First-principles data

According to r2SCAN, TiNbPd₂ (space group P4/mmm) has an unscreened Drude plasma frequency ħω_p of 6.03 eV, a minimum unscreened plasma energy over polarizations of 5.67 eV, an energy of the lowest plasmon mode of 8.65 eV, a −ε_1/ε_2 at 633 nm of 0.69, an opaque-surface solar absorptance α_sol of 33 % and a daylight transmittance of a 10 nm film of 29 %.
At the r2SCAN level, Pd₃PtIn₂ (space group Cmmm) shows an unscreened Drude plasma frequency ħω_p of 4.88 eV, a minimum unscreened plasma energy over polarizations of 4.13 eV, a −ε_1/ε_2 at 633 nm of 0.32, an opaque-surface solar absorptance α_sol of 38 %, a daylight transmittance of a 10 nm film of 26 % and a hyperbolic window width of 0.00 eV.